Simulation summary

Formula & System & Functional & E$_{form}$ [eV] \\
\hline
LaH$_2$Cl & neutral $\mathrm{V_{Cl}}$ in a sheet, 72-atom supercell, referenced to the pure elements & MACE-MPA-0 (machine-learned potential) & 3.29 \\